Simulation summary

crystal & symmetry & theory & result \\
\hline
orthorhombic BaAu2SiSe4 & I222, orthorhombic & r2SCAN+rVV10 & elastic constant C11 82.9 GPa; elastic constant C12 35.5 GPa; elastic constant C13 20.9 GPa; elastic constant C22 37.0 GPa; elastic constant C23 25.8 GPa; elastic constant C33 46.5 GPa \\
rhombohedral La3Pd4 & R-3, rhombohedral & r2SCAN meta-GGA & elastic constant C15 -3.9 GPa \\
PrPdGa & Pnma & r2SCAN meta-GGA & elastic constant C11 115 GPa; elastic constant C12 60.2 GPa; elastic constant C13 71.2 GPa; elastic constant C22 139 GPa; elastic constant C23 91.6 GPa; elastic constant C33 117 GPa \\
monoclinic Sr2AgBiS4 & P2/m, monoclinic & r2SCAN+rVV10 & elastic constant C46 7.0 GPa \\